Simulation summary

Calculations on the (10-11) surface plane of Hf3Co2Au3 [P-62m] with r²SCAN yield a surface energy per unit area of 1.90 J/m².
Calculations on the (107) surface plane of Rh5Pt2 [I4/mmm] with r²SCAN yield a surface energy per unit area of 2.07 J/m².
With r²SCAN, we obtain for the (111) surface plane of spinel CdSc2Se4 a surface energy per unit area of 0.68 J/m².
With r²SCAN, we obtain for the (150) surface of Zr3BiN [Cmcm] a surface energy per unit area of 1.22 J/m².